First-principles data

At the MS2 level, the copper tin oxide Cu₄SnO₅ (I4/m, no. 87) shows a density of states within about 0.2 eV of the Fermi energy of 0.504 states/eV per atom.

According to r²SCAN, TaWCo6 (Pmm2) (+1% biaxial strain in the (001) plane) has a density of states within about 0.2 eV of the Fermi energy of 0.775 states/eV per atom, a spin polarisation of the electronic states near the Fermi level of -31.16 % and a max. atomic spin moment ms of 1.164 μ_B.

According to LDA (VWN), Hg₇Cu intermetallic (Cmmm, no. 65) has a density of states within about 0.2 eV of the Fermi energy of 0.320 states/eV per atom.

At the r²SCAN level, cobaltous oxide (P4₂/mmc, no. 131) (remark: doubtful) shows a density of states within about 0.2 eV of the Fermi energy of 0.961 states/eV per atom, a ⟨vF⟩ of 1.797 10⁵ m/s, a spin polarisation of the electronic states near the Fermi level of -69.54 % and a max. atomic spin moment ms of 0.242 μ_B. In experiments on CoO (NaCl type), the ordered moment is 3.8 μB (for Co, low temperature, type 2 structure, moment 11.5 deg from [001], neutron diffraction).